r2SCAN run on Hf2Se (dihafnium selenide) (No. 194) finished: cell volume per atom = 20.9 Å³ per atom
BEEF-vdW run on tetragonal tungstic oxide (No. 130), Rh at the W position (RhW), 1 out of 8 (remark: doubtful: the moment doesn't fit the electron count, so bands are partly filled on this k-mesh) finished: net spin magnetization integrated over the cell = 2.778 μ_B, largest atomic spin magnetic moment = 1.041 μ_B
HSE06 run on GaSiO3 (No. 162) finished: cell volume per atom = 11.5 Å³ per atom
HSE06 run on strontium calcium gallium phosphide Sr2CaGa2P4 (No. 1) finished: calculated E_g = 1.76 eV
MVS run on NbRhP (Pnma) finished: electronic density of states near the Fermi level (within about 0.4 eV) = 0.600 states/eV per atom
HSE06 run on NiCu2Al intermetallic (No. 123), Zn at the Al position (ZnAl), 12.5% Zn-doped finished: electronic density of states near the Fermi level (within about 0.4 eV) = 0.320 states/eV per atom
HISS run on Bi3AsSe2 (010) (No. 15), 20.7 Å thick film finished: electron work function = 3.79 eV
LDA run on MnFe4PtNi2 intermetallic (No. 8) (remark: doubtful: it includes the strain energy of another functional's geometry) finished: formation energy from the elements = 0.09 eV atom⁻¹